Simulation summary

| Formula | System | Functional | Remark | Ga 1s BE shift (initial state only) vs. mean Ga BE of the defect-free film [eV] | ΔE_B(Ga 1s, initial state) with respect to the same site in the defect-free cell [eV] |
|---|---|---|---|---|---|
| a-GaZnO (Ga:Zn = 5:1) | Ga atom (bonded to 4 O; 3.97 Å from the defect) (the lower in shift of 2 such) at an O vacancy (charge 0; the missing O was bonded to 3 Ga and 1 Zn; nearest metals Ga at 1.6 Å, Ga at 1.8 Å, Ga at 2.1 Å, Zn at 2.7 Å and Ga at 3.5 Å) | r2SCAN | not checked against measurements; a learned potential made the glass; with the core hole its sign may differ | -0.30 | 0.05 |